First-principles data

crystal & symmetry & system & functional & remark & result & experiment \\
\hline
tetragonal chromium platinum rhodium phosphide (CrPt$_4$RhP) & P4/mmm, tetragonal & - & AM05 & - & total magnetic moment per atom 0.36 μB per atom & - \\
monoclinic C$_3$H$_5$AuClN & P2$_1$/m, monoclinic & at 1 GPa & GW (G₀W₀@HSE06) & - & theoretical smallest valence-to-conduction band gap at the same k-point 5.887 eV & - \\
PdNiSn & P-62m & - & MACE-MPA-0 (machine-learned potential) & without LO-TO splitting & maximum zone-center phonon frequency (no LO-TO splitting) 210 cm⁻¹ & - \\
tetragonal lithium barium niobium oxide (Li$_2$BaNb$_2$O$_7$) & I4/mmm, tetragonal & - & HSE06 & doubtful: it includes the strain energy of another functional's geometry & formation enthalpy -2.81 eV per atom & - \\
SrPbH6 & R-3 & - & LDA & doubtful & D(E) averaged from about 0.2 eV below to about 0.2 eV above E$_F$ 0.089 states/eV per atom; C11 79.73 GPa; C12 23.23 GPa; C13 9.62 GPa; C33 139.7 GPa; C44 -6.61 GPa & - \\
tetragonal Co-Pt-Cu compound Co$_3$Pt$_4$Cu & P4/mmm, tetragonal & - & HSE06 & - & average volume per atom 14.1 Å^3/atom & - \\
triclinic C$_{18}$H$_4$Cl$_4$N$_4$S$_4$ & P$\bar{1}$, triclinic & at 2 GPa & rev-vdW-DF2 & - & theoretical electronic band gap 1.14 eV & - \\
K2NiF4-type Ca2GeO4 & I4/mmm & +1.5% biaxial strain in the (100) plane & CHGNet 0.3.0 (machine-learned potential) & - & E(ε) − E(0) 4.253 meV per atom; mean in-plane stress σ$_∥$ (positive = tensile) 3.702 GPa & - \\
MnGe2SeTe2 & Immm & - & PET-OMat-S (machine-learned potential) & not the ground state; without LO-TO splitting & maximum zone-center phonon frequency (no LO-TO splitting) 161 cm⁻¹ & - \\
tetragonal Cs$_2$MoOCl$_5$ & I4mm, tetragonal & - & r²SCAN & - & effective mass of electrons 2.20 m_e & - \\
monoclinic lead sulfide (Pb$_2$S$_3$) & C2/c, monoclinic & - & r²SCAN & doubtful: it includes the strain energy of another functional's geometry & formation enthalpy -0.46 eV per atom & - \\
tetragonal Mg-Ru-In compound Mg$_5$Ru$_4$In & P4/mmm, tetragonal & - & r²SCAN & - & bulk modulus K 92 GPa & - \\
cubic lead iron hydride (Pb$_2$FeH$_6$) & Fm$\bar{3}$m, cubic & - & PBEsol & - & effective mass of electrons 0.54 m_e & - \\
tetragonal Sc-Ir-Rh-Sn compound Sc$_3$IrRhSn & I4/mmm, tetragonal & - & r²SCAN & - & lattice parameter along the a axis 4.473 Å; lattice parameter c 22.55 Å; density 8.080 g/cc; mean NN distance 2.837 Å & - \\
rhombohedral In$_2$Al$_3$NSb$_4$ & R3m, rhombohedral & on the lattice of In2Ga3NSb4 & SOGGA & - & D(E) averaged from about 0.2 eV below to about 0.2 eV above E$_F$ 0.208 states/eV per atom & - \\
HgZn4S3Se2 & Imm2 & - & PBEsol & - & theoretical smallest valence-to-conduction band gap at the same k-point 0.819 eV & - \\
cubic beryllium zinc selenide (BeZn$_3$Se$_4$) & P$\bar{4}$3m, cubic & - & r²SCAN & - & theoretical electronic band gap 2.48 eV & - \\
tetragonal Zr-Mn-Hg compound Zr$_2$MnHg & P4/mmm, tetragonal & at 7.5 GPa & PBEsol+SOC & - & D(E) averaged from about 0.2 eV below to about 0.2 eV above E$_F$ 0.816 states/eV per atom & - \\
trigonal Mg$_2$Hg$_2$SSe$_3$ & P3m1, trigonal & - & r²SCAN & - & C13 36.32 GPa; C33 84.07 GPa; C44 12.95 GPa; ν (Hill average) 0.364; longitudinal acoustic velocity (polycrystalline average) 3.619 km/s; polycrystalline transverse sound velocity 1.671 km/s & - \\
cubic W-Ni compound WNi$_7$ & Fm$\bar{3}$m, cubic & +2.4% uniaxial strain along [111] & PBEsol & - & lattice parameter along the a axis 7.089 Å; density 11.10 g/cc; mean NN distance 2.482 Å; minimum distance from W to its nearest neighbors 2.482 Å; longest W–X distance (X = first-shell neighbor) 2.531 Å; average lateral strain -0.542 % & - \\
orthorhombic yttrium osmium nickel germanide (Y$_2$OsNiGe$_4$) & Amm2, orthorhombic & - & HSE06 & - & D(E) averaged from about 0.2 eV below to about 0.2 eV above E$_F$ 0.389 states/eV per atom; polycrystalline shear modulus in the Voigt-Reuss-Hill approximation 20.25 GPa; Hill Young's modulus E$_H$ 57.22 GPa; ν (Hill average) 0.413; longitudinal acoustic velocity (polycrystalline average) 4.111 km/s; polycrystalline transverse sound velocity 1.585 km/s & - \\
tetragonal cadmium lead telluride (CdPb$_4$Te$_5$) & I4/mmm, tetragonal & - & r²SCAN & - & theoretical smallest valence-to-conduction band gap at the same k-point 1.127 eV & - \\
rhombohedral magnesium rhodium oxide (Mg$_3$RhO$_6$) & R$\bar{3}$, rhombohedral & - & PBEsol & - & average volume per atom 10.6 Å^3/atom & - \\
Mo2VReTe8 & Imm2 & - & evGW@r2SCAN & - & theoretical smallest valence-to-conduction band gap at the same k-point 1.198 eV & - \\
Si & Ia-3 & +3.6% uniaxial strain along [001] & LDA & - & theoretical electronic band gap 0.00 eV & unstrained Si (BC8, Ia-3): band gap = 0.03 eV (direct) \\
cubic V-Co compound VCo & Pm$\bar{3}$m, cubic & +1.5% uniaxial strain along [111] & HSE06 & - & total magnetic moment per atom 1.01 μB per atom & - \\
monoclinic copper molybdenum oxide (CuMoO$_4$) & C2/c, monoclinic & - & r²SCAN & - & mean bond length between the Cu site and its 2 nearest neighbours 1.920 Å & - \\
cubic Hf-Fe-Pt compound HfFe$_4$Pt & F$\bar{4}$3m, cubic & spins parallel & PBEsol & - & D(E) averaged from about 0.2 eV below to about 0.2 eV above E$_F$ 0.873 states/eV per atom; spin polarization near the Fermi level -24.09 %; highest spin magnetic moment among all atomic sites 1.923 Bohr magnetons & - \\
cubic scandium indium nitride (ScIn$_3$N$_4$) & P$\bar{4}$3m, cubic & - & HSE06 & - & ν (Hill average) 0.334; longitudinal acoustic velocity (polycrystalline average) 5.989 km/s; polycrystalline transverse sound velocity 2.992 km/s; Debye temperature Θ$_D$ from the average sound velocity 403.2 K & - \\
hexagonal indium antimonide (InSb) & P6$_3$/mmc, hexagonal & at 1 GPa & LDA (VWN) & doubtful & Fermi velocity averaged over the Fermi surface 8.516 10⁵ m/s & - \\
orthorhombic Sn-Pb compound SnPb$_3$ & Pmmn, orthorhombic & - & r²SCAN & - & formation enthalpy 0.14 eV per atom & - \\
orthorhombic titanium selenide (TiSe$_3$) & Cmcm, orthorhombic & - & vdW-DF2 & - & D(E) averaged from about 0.2 eV below to about 0.2 eV above E$_F$ 0.086 states/eV per atom & - \\